Computed values

| compound | symmetry | case | method | remark | result |
|---|---|---|---|---|---|
| monoclinic hafnium oxide | - | As dopant on an O site, charge 0, spin 1/2, on the O site with 3 Hf at a mean 2.08 Å, about C1 symmetry, nucleus: O with 3 Hf at 2.07 to 2.21 Å, 2.59 Å from the atom with the most spin | DD-PBE0 on HSE06 geometries | this charge is never the stable one; the sign means little, as η is near 1 | ¹⁷O nuclear quadrupole coupling e²Qq/h -1.38 MHz |
| corundum (alumina) | - | Hf dopant on an Al site, charge 0, spin 1/2, about C3 symmetry, nucleus: O with 3 Al at 1.84 to 2.00 Å and 1 Hf at 2.17 Å, 2.17 Å from the atom with the most spin, mean of 3 alike | r²SCAN on HSE06 geometries | - | ¹⁷O nuclear quadrupole coupling e²Qq/h 2.40 MHz; spin density integrated over the atom's Voronoi cell 0.029 electrons |
| α-quartz SiO2 | P3221 | C on O's site next to P on Si's site, charge +1, spin 1, about C1 symmetry, nucleus: O with 1 P at 1.53 Å and 1 Si at 1.68 Å, 2.65 Å from the atom with the most spin | r²SCAN on HSE06 geometries | - | ¹⁷O nuclear quadrupole coupling e²Qq/h -6.86 MHz; spin density integrated over the atom's Voronoi cell 0.039 electrons |